DFT results

With DFT-LDA, we obtain for Sn₃GeO₄ (Cm) (4 GPa) a volume per atom of 14.7 Å³ per atom.